DFT results

Compound & Space group & Case & Method & Remark & Result \\
\hline
Cl6In2RbSc & R3, #146 & neutral point defect Vac_In (site 2 of 2), simulation box of 30 atoms & DFT (r2SCAN) & - & calculated widest gap near the Fermi level 1.438 eV; calculated gap between filled and empty levels 0.689 eV \\
TaIr & Pmma, no. 51 & Bi substituting for Ir (site 2 of 2), 1 of 12 replaced & DFT (LDA) & - & density of states within about 0.4 eV of the Fermi level 0.728 states/eV per atom \\
ScSbTe & I4/mmm & - & DFT (r2SCAN) & - & lattice constant a 4.171 Å; lattice constant c 17.79 Å \\
ZrSnSe4 & Pmn21 & Ta substituting for Zr, 1 in 4 & HSE06+D3(BJ) & - & substitution energy 1.67 eV \\
Ta9Zn2Pd25 & Immm & middle pair & DFT-PBEsol & - & density of states within about 0.4 eV of the Fermi level 0.432 states/eV per atom; interaction energy of the pair (negative for attraction) 0.056 eV \\
I5Na4Tl & Immm, #71 & - & hybrid DFT (HSE06) & - & calculated smallest direct gap 3.855 eV \\
Pd3Pt3Rh (0001) & R-3, #148 & 9.0 Å thick film & SevenNet-0 (machine-learned potential) & - & surface energy 1.30 J/m² \\
AuBe12 & I4/mmm, #139 & neutral point defect N_i, in the gold-rich limit, using a cell of 52 atoms & DFT (r2SCAN) & - & defect formation energy 0.48 eV \\
BaHIS & P63mc, #186 & neutral point defect Vac_H, 32-atom cell, μi = μi(pure element) & DFT (r2SCAN) & - & defect formation energy 1.60 eV \\
O6Ta3W & R3, #146 & point defect Zr_Ta (site 3 of 3), 1 out of 12 & PET-OMAD-S (machine-learned potential) & - & substitution energy -1.56 eV \\
Sr3CaO4 & Pm-3m & - & DD-r2SCANH & - & calculated widest gap near the Fermi level 6.216 eV; calculated gap between filled and empty levels 6.216 eV \\
SrPdSb & P63/mmc & (11-20) surface, 4.5 Å film & DFT (r2SCAN) & - & surface energy 0.86 J/m² \\
NbS2Se2Sn & P-3m1, #164 & neutral point defect S_Se, 24-atom cell, μi = μi(pure element) & SevenNet-0 (machine-learned potential) & doubtful: it includes the strain energy of another functional's geometry & defect formation energy -0.25 eV \\
BaFeSi3 & I4mm, #107 & neutral point defect Vac_Fe, simulation box of 25 atoms & HISS & - & density of states within about 0.4 eV of the Fermi level 0.273 states/eV per atom \\
gamma-O5Ti3 & - & - & hybrid DFT (HSE06) & doubtful: the cell isn't fully relaxed & density of states within about 0.4 eV of the Fermi level 0.110 states/eV per atom \\
L12 TiPt3 & Pm-3m & - & TPSS & - & density of states within about 0.4 eV of the Fermi level 0.763 states/eV per atom \\